Calculated properties

W3MoS8 (P-6m2) by r²SCAN+rVV10 -> highest mode slope 2.6 cm-1/GPa, highest mode Gruneisen parameter 0.23, least Gruneisen parameter of modes from 50 cm-1 0.19, bulk modulus 41 GPa
lead sulfide (PbS) (Pnma), positive charge carriers (holes) by HSE06 with spin–orbit coupling -> Seebeck coefficient at 600 K (doping 1e+18 per cm³) 583 μV/K, Seebeck coefficient at 600 K (doping 1e+19 per cm³) 387 μV/K, Seebeck coefficient at 600 K (doping 1e+20 per cm³) 210 μV/K, Seebeck coefficient at 600 K (doping 1e+21 per cm³) 98 μV/K
Hf3Ba2O8 (C2/m) by r²SCAN -> calculated band gap 4.7 eV
Cu4SiP8 (I4_1/a) by HSE06 with spin–orbit coupling -> undoped Seebeck coefficient (900 K) -215 μV/K